DFT results

Task: estimate the rev-vdW-DF2 result for the reaction Ru(C2H5)Cp(CO)2* + H* → RuCp(CO)2* + C2H6* on Ru(10-11) (remark: the barrier may be far too high, as the path may not begin at the reactant's lowest pose).
Answer: length of the breaking Ru-C bond in the transition state 2.26 Å, C-H separation at the saddle point for the nascent bond 1.76 Å, abs(ν_imag) at the TS, rigid slab 399 cm⁻¹, net charge on the adsorbate at the saddle point (Bader partitioning) -1.03 e and ZPE(TS) − ZPE(reactant state) 0.06 eV

Q: What does rev-vdW-DF2 give for the reaction Ru(Me-amd)2(CO)2* → Ru(Me-amd)2(CO)* + CO* on Al-terminated RuAl(100) precovered with 13.6 H per nm² (1.61 nm² cell, Me-amd: N,N'-dimethylacetamidinate) (remark: the barrier may be far too high, as the path may not begin at the reactant's lowest pose; the saddle is mainly another motion than the bond's breaking)?
A: The length of the breaking Ru-C bond in the transition state is 3.29 Å, the abs(ν_imag) at the TS, rigid slab is 87 cm⁻¹, the net charge on the adsorbate at the saddle point (Bader partitioning) is -3.38 e and the ZPE(TS) − ZPE(reactant state) is -0.04 eV.